{"compound": "tetragonal V4MnIr5", "space_group": "#123", "method": "r2SCAN", "log moment slope with log volume": 1.51, "hydrostatic bulk modulus [GPa]": 264}
{"compound": "orthorhombic La2PdPt", "space_group": "#38", "method": "r2SCAN", "states at Fermi level with spin-orbit coupling [per eV per atom]": 0.72}
{"compound": "monoclinic PbBAsS4", "space_group": "#4", "method": "r2SCAN+rVV10 shifted to the HSE06 gap", "onset of direct absorption at 1 per μm [eV]": 2.82, "calculated onset above band gap [eV]": 0.15, "onset of direct absorption at 10 per μm [eV]": 3.10, "direct absorption at 589 nm [per μm]": 0.00, "efficiency of an ideal solar cell 0.5 μm thick by direct absorption [%]": 6.3}
{"compound": "orthorhombic Zn2Ga3Al2", "space_group": "#71", "method": "r2SCAN", "width of hyperbolic range [eV]": 0.00, "mean interband ε2 from 800 to 2500 nm": 85}
{"compound": "MgNiZn", "space_group": "I4mm", "method": "r2SCAN", "resistivity times mean free path along worst axis [×10⁻¹⁶ Ω m²]": 12.3}
{"compound": "orthorhombic Ba2YInO5", "space_group": "#36", "method": "r2SCAN", "nearest neighbours (In–O) [Å]": 2.06, "nearest neighbours (Y–O) [Å]": 2.24, "nearest neighbours (Ba–O) [Å]": 2.58}
{"compound": "tetragonal Ca2Cu3GaAl4", "space_group": "#115", "method": "r2SCAN", "wavelength (dip in reflectance) [nm]": 420, "reflectance (dip in reflectance) [%]": 47}
{"compound": "RhPt2Zn4", "space_group": "I4/mmm", "method": "r2SCAN", "interband ε2 (0.5 eV)": 23, "interband ε2 (0.75 eV)": 20, "interband ε2 (1 eV)": 17, "interband ε2 (1.25 eV)": 20, "interband ε2 (1.5 eV)": 23, "interband ε2 (2 eV)": 20}
{"compound": "orthorhombic Li4CuNBr2", "space_group": "#71", "method": "r2SCAN", "electron density of states mass [m_e]": 0.54, "effective density of conduction states at 300 K [per cm³]": 1e+19, "distance to the next conduction band [eV]": 1.49, "hole mass [m_e]": 1.2, "hole density of states mass [m_e]": 8.5, "effective density of valence states at 300 K [per cm³]": 6.2e+20}
{"compound": "orthorhombic Ca2Ir2GaAl", "space_group": "#72", "method": "r2SCAN", "states at the Fermi level [per eV per atom]": 0.40}
{"compound": "orthorhombic MnInZrF7", "space_group": "#63", "method": "r2SCAN+U shifted to the HSE06 gap", "refractive index at 589 nm (along a)": 1.70, "refractive index at 589 nm (along b)": 1.70, "refractive index at 589 nm (along c)": 1.69}
{"compound": "CaPdAsO6", "space_group": "P312", "method": "r2SCAN", "plasma frequency [eV]": 0.98, "rms Fermi velocity [×10⁵ m/s]": 0.92, "resistivity times mean free path [×10⁻¹⁶ Ω m²]": 51.4, "lowest plasma frequency [eV]": 0.94, "highest plasma frequency [eV]": 1.03, "resistivity times mean free path along best axis [×10⁻¹⁶ Ω m²]": 47.8}
{"compound": "Sc3TaO7", "space_group": "C2221", "method": "r2SCAN", "electron density of states mass [m_e]": 2.1, "effective density of conduction states at 300 K [per cm³]": 7.6e+19, "distance to the next conduction band [eV]": 0.01, "hole mass [m_e]": 2.3, "hole density of states mass [m_e]": 2.5, "effective density of valence states at 300 K [per cm³]": 1e+20}
{"compound": "monoclinic KTi(CO3)(PO4)", "space_group": "#4", "method": "r2SCAN", "volume [Å³ per atom]": 14.0}
{"compound": "trigonal AgRhIO6", "space_group": "#163", "method": "r2SCAN", "nearest neighbours (I–O) [Å]": 1.92, "nearest neighbours (Rh–O) [Å]": 1.99, "nearest neighbours (Ag–O) [Å]": 2.36}
{"compound": "wurtzite CdTe", "space_group": "#186", "method": "r2SCAN+rVV10", "bulk modulus [GPa]": 42, "experiment": "CdTe (4-coordinated): bulk modulus 42 GPa"}
{"compound": "tetragonal AgAl3As2Te2", "space_group": "#115", "method": "r2SCAN with spin–orbit coupling", "valence spin splitting [meV]": 0.00, "valence spin splitting coefficient α [eV Å]": 0.05, "conduction spin splitting [meV]": 0.00}
{"compound": "C24H26Cl2N4O12", "space_group": "P2/c", "method": "HSE06", "calculated least direct gap [eV]": 3.67, "calculated band gap with spin-orbit coupling [eV]": 3.66}
{"compound": "orthorhombic PbVO3Cl", "space_group": "#62", "method": "r2SCAN+rVV10", "hydrostatic bulk modulus [GPa]": 47.4}
{"compound": "monoclinic Sr2CaPbS4", "space_group": "#10", "method": "r2SCAN+rVV10", "distance to the next valence band [eV]": 0.78}
{"compound": "tetragonal LuPb2", "space_group": "#139", "method": "r2SCAN", "absorption of a small sphere in water (400 to 700 nm) [μm²/μm³]": 16, "absorption of a small sphere in water (700 to 1350 nm) [μm²/μm³]": 3.6}
{"compound": "Y3RuPt2", "space_group": "Cmmm", "method": "r2SCAN", "permittivity at 633 nm (ε1)": -5.2, "permittivity at 633 nm (ε2)": 13}
{"compound": "tetragonal ScAl2Ge", "space_group": "#123", "method": "r2SCAN", "quadrupole coupling size (Al) [MHz]": 5.92, "highest NQR line (Al) [MHz]": 1.68, "field gradient Vzz (Ge) [×10²¹ V/m²]": 12.9, "field gradient's asymmetry (Ge)": 0.00, "quadrupole coupling size (Ge) [MHz]": 60.9, "highest NQR line (Ge) [MHz]": 10.1}
{"compound": "tetragonal NdTeF", "space_group": "#129", "method": "r2SCAN", "distance to the next valence band [eV]": 0.00}
{"compound": "trigonal Mg3Au2Zn2P4", "space_group": "#164", "method": "r2SCAN", "nearest neighbours (Au–P) [Å]": 2.37, "nearest neighbours (Zn–P) [Å]": 2.47, "nearest neighbours (Mg–P) [Å]": 2.83, "nearest neighbours (Mg–Au) [Å]": 2.94}
{"compound": "monoclinic C12H15NO8S", "space_group": "#4", "method": "r2SCAN with spin–orbit coupling", "valence spin splitting [meV]": 0.00, "conduction spin splitting [meV]": 0.00}
{"compound": "monoclinic TlZnGaBr4", "space_group": "#11", "method": "r2SCAN+rVV10", "field gradient Vzz (Tl) [×10²¹ V/m²]": -5.41, "field gradient's asymmetry (Tl)": 0.07, "field gradient Vzz (Zn) [×10²¹ V/m²]": -0.48, "field gradient's asymmetry (Zn)": 0.50, "quadrupole coupling size (Zn) [MHz]": 1.41, "highest NQR line (Zn) [MHz]": 0.405}
{"compound": "cubic Sr17Ca12", "space_group": "#217", "method": "r2SCAN", "formation energy [eV per atom]": 0.02}
{"compound": "monoclinic Li10PbSi2O10", "space_group": "#12", "method": "r2SCAN", "formation energy [eV per atom]": -2.36}
{"compound": "monoclinic La4Sb2O", "space_group": "#11", "method": "r2SCAN+rVV10", "calculated band gap with spin-orbit coupling [eV]": 0.00}
{"compound": "K8AuI3Br4", "space_group": "R-3m", "method": "r2SCAN+rVV10", "electrons per atom (filled shells, Br 4p)": 5.8, "band centre from the valence band top (filled shells, Br 4p) [eV]": -1.59}
{"compound": "orthorhombic Ca6Ni2In", "space_group": "#71", "method": "r2SCAN", "electrons outside the atoms per formula unit": 0.62}